DFT results

Crystal & Symmetry & System & Method & Remark & Result & observed \\
\hline
N$_{6}$Sr & #11 & uniaxially strained by +1% along [100] & revM11 & - & onset of strong absorption (10 per μm) 10.85 eV; reflectance at 589 nm 5.685 %; refractive index at 589 nm 1.626; extinction coefficient at 589 nm 0.000; refractive index at 193 nm 1.741; extinction coefficient at 193 nm 0.000 & - \\
Au & - & - & DFT-PBEsol & - & density of states within about 0.2 eV of the Fermi level 0.284 states/eV per atom; mean Fermi velocity 13.38 10⁵ m/s; shear modulus (Hill average) 23.72 GPa; Young's modulus (Hill average) 68.10 GPa; elastic constant C11 192.8 GPa; elastic constant C12 166.4 GPa & shear modulus 27 GPa (fcc), Young's modulus 80 GPa, C11 186 GPa (fcc, single crystal, 298 K), C12 163.8 GPa (fcc, single crystal, 298 K) \\
MnPPd & #189 & ↑↑↓ spin order & DFT (LDA) & - & calculated band gap 0.00 eV & - \\
MoCu3 & P63/mmc & - & mBEEF & doubtful: it includes the strain energy of another functional's geometry & formation energy 0.37 eV per atom & - \\